{"formula": "Pd2PtS3", "sg": "P4_2/mmc", "xc": "r2SCAN", "mass per unit volume [g cm⁻³]": 7.42, "E_hull (compound itself excluded from the hull) [meV/atom]": 4, "E_coh per atom [eV/atom]": 4.27}
{"formula": "V4O5", "sg": "I4/m", "xc": "r2SCAN", "mass per unit volume [g cm⁻³]": 5.26, "E_hull (compound itself excluded from the hull) [meV/atom]": 1, "E_coh per atom [eV/atom]": 6.15}
{"formula": "AgZnSi3AsP4", "sg": "P1", "xc": "r2SCAN", "mass per unit volume [g cm⁻³]": 3.85, "E_hull (compound itself excluded from the hull) [meV/atom]": 17, "E_coh per atom [eV/atom]": 3.70}
{"formula": "Mg6ZnBe5Si6O24", "sg": "P1", "xc": "r2SCAN", "mass per unit volume [g cm⁻³]": 2.98, "E_hull (compound itself excluded from the hull) [meV/atom]": 37, "E_coh per atom [eV/atom]": 5.95}
{"formula": "FeSeS", "sg": "P2_1/c", "xc": "r2SCAN+rVV10", "mass per unit volume [g cm⁻³]": 6.24, "E_hull (compound itself excluded from the hull) [meV/atom]": 16, "E_coh per atom [eV/atom]": 4.01}
{"formula": "BePt4S5", "sg": "P-4m2", "xc": "r2SCAN", "mass per unit volume [g cm⁻³]": 8.85, "E_hull (compound itself excluded from the hull) [meV/atom]": 9, "E_coh per atom [eV/atom]": 4.80}
{"formula": "Pd5Au7", "sg": "P2/m", "xc": "r2SCAN", "mass per unit volume [g cm⁻³]": 16.13, "E_coh per atom [eV/atom]": 3.81, "N(EF) [per eV per atom]": 0.304}
{"formula": "K3Ni2O4", "sg": "Cmcm", "xc": "r2SCAN+U", "mass per unit volume [g cm⁻³]": 3.45, "E_hull (compound itself excluded from the hull) [meV/atom]": -11}
{"formula": "Cd2PCl", "sg": "I-42d", "xc": "r2SCAN+rVV10", "mass per unit volume [g cm⁻³]": 4.43, "E_hull (compound itself excluded from the hull) [meV/atom]": 61, "E_coh per atom [eV/atom]": 2.45}
{"formula": "Cu13Al2SnS16", "sg": "I-42m", "xc": "OFR2", "mass per unit volume [g cm⁻³]": 4.41, "N(EF) [per eV per atom]": 0.75}
{"formula": "KTaW2Si6N12", "sg": "P-62m", "xc": "r2SCAN", "mass per unit volume [g cm⁻³]": 5.79, "E_hull (compound itself excluded from the hull) [meV/atom]": -27, "E_coh per atom [eV/atom]": 6.18}
{"formula": "InAlN2", "sg": "Pna2_1", "xc": "r2SCAN", "mass per unit volume [g cm⁻³]": 5.54, "E_hull (compound itself excluded from the hull) [meV/atom]": 14, "E_coh per atom [eV/atom]": 4.74}